{"formula": "rock-salt barium monoselenide", "xc": "r²SCAN", "theoretical density [g/cc]": 4.835, "⟨d_NN⟩ [Å]": 3.337, "unit cell dimension a [Å]": 6.673, "average of the 6 shortest interatomic distances from the Se site [Å]": 3.337, "experiment": "density = 5.02 g/cm³ (B1), a = 6.59 Å (rock salt)"}
{"formula": "orthorhombic HfTiSiGeO8", "sg": "#44", "xc": "GGA-PBEsol", "theoretical density [g/cc]": 6.286, "⟨d_NN⟩ [Å]": 1.858, "unit cell dimension a [Å]": 6.367, "b lattice parameter [Å]": 6.470, "lattice parameter c [Å]": 5.836, "average of the 6 shortest interatomic distances from the Ti site [Å]": 1.961}